formula & space group & theory & electron effective mass m* [m_0] \\
\hline
CdIn2SnAs4 & I-42m & HSE06 + SOC & 0.03 \\
Cs$_5$PmO$_4$ & No. 59 & r2SCAN+rVV10 & 0.51 \\
Sr$_2$LaIrO$_6$ & No. 12 & r²SCAN & 5.60 \\
CsFeHfS3 & P-1 & r²SCAN & 1.60 \\
Cs$_2$NaNbBr$_6$ & No. 225 & r2SCAN+rVV10 & 10.00 \\
LaBi3O4Cl4 & Amm2 & r²SCAN & 0.37 \\
BaCeN$_2$ & No. 194 & r²SCAN & 0.70 \\
Na4Tb3PuS8 & R-3m & r²SCAN & 11.00 \\
C$_6$H$_9$N$_3$O$_5$S & No. 9 & r2SCAN+rVV10 & 12.00 \\
SrMo2O4(AsO4)2 & P21/c & r²SCAN & 3.10 \\
ordered Rb0.5K1.5CdH4 & P-3m1 & r²SCAN & 1.20 \\
Na3 Se6 U1 Y2 & C2/m & r2SCAN+rVV10 & 0.45 \\
C$_{10}$H$_{12}$O$_3$ & No. 4 & r2SCAN+rVV10 & 4.10 \\
Rb$_3$Y$_2$NpSe$_6$ & No. 12 & r2SCAN+rVV10 & 0.57 \\
Mn(NH$_3$)$_2$I$_2$ & No. 12 & r2SCAN+U+rVV10 & 1.60 \\
C15H10Cl3NO2 & P-1 & r2SCAN+rVV10 & 16.00 \\
GaSeCl & Pnnm & r2SCAN+rVV10 & 0.32 \\
C11H12ClN3S2 & P-1 & r2SCAN+rVV10 & 5.20 \\
Ag2HgSiTeSe3 & Cm & r2SCAN+rVV10 & 0.12 \\
Na2BaMg(PO4)2 & P-3m1 & r²SCAN & 0.48 \\
InNbO$_4$ & No. 12 & r²SCAN & 2.50 \\
Ra$_2$La$_2$NiW$_2$O$_{12}$ & No. 166 & r2SCAN+U & 2.60 \\
Cs$_2$HgCdF$_6$ & No. 225 & r²SCAN & 0.44 \\
Na$_2$LaScTe$_4$ & No. 10 & r2SCAN+rVV10 & 0.69 \\
TlCaO$_2$Br & No. 11 & r²SCAN & 0.57 \\
Rb2MoCl6 & R-3m & r2SCAN+U+rVV10 & 6.10 \\
K$_2$LiNbO$_4$ & No. 12 & r²SCAN & 0.59 \\
Rb$_2$ZrBr$_4$F$_2$ & No. 12 & r2SCAN+rVV10 & 2.20 \\
RbBe$_2$B$_2$O$_4$(BO$_3$) & No. 31 & r²SCAN & 0.66 \\
CaYPuO$_6$ & No. 163 & r²SCAN & 20.00 \\
Tl$_3$Mg$_2$ZnF$_9$ & No. 164 & r²SCAN & 0.48 \\
RaC$_2$O$_4$·H$_2$O & No. 12 & r²SCAN & 2.80 \\